{"compound": "LuReC2", "space_group": "P63/mmc", "system": "interstitial H", "method": "r²SCAN", "binding energy of an extra hydrogen atom to the host lattice [eV]": -1.22, "effective volume of one added hydrogen atom [Å^3]": 3.8, "ΔM_tot of the cell on adding one H atom [Bohr magnetons]": 0.00}
{"compound": "(110) HfRu2Si surface", "space_group": "Fm-3m", "method": "r²SCAN", "surface energy [J/m²]": 2.40}
{"compound": "malayaite (SnCaSiO5)", "method": "HSE06", "computed minimum vertical gap between the valence and conduction bands [eV]": 5.43}
{"compound": "K3Ge13Si4", "space_group": "Fd-3m", "method": "r²SCAN", "volume [A^3/atom]": 23.2}